Within LAK on r2SCAN geometries, a Ga atom (bonded to 4 O; 2.75 Å from the defect) at an O vacancy holding two H (charge 0; as two H on metals; the missing O was bonded to 1 In, 1 Ga and 1 Zn; nearest metals Ga at 1.9 Å, Zn at 2.3 Å, In at 2.5 Å, Ga at 2.8 Å and Ga at 3.1 Å) in amorphous InGaZnO4 (remark: such values missed their lab check; a learned potential made the glass; includes a lasting rearrangement of the glass) is found to have a ⁷¹Ga QCC (C_Q) of -17.2 MHz.